DFT results

When a (11-20)-oriented bismuth antimonide surface [R3m] (thickness t = 11.1 Å) is calculated with PBE, the CBM depth below vacuum is 4.24 eV. When a (110)-oriented alpha-elemental tin surface (H-passivated thin film, t = 4.6 Å) is calculated with PBEsol, the CBM depth below vacuum is 3.56 eV.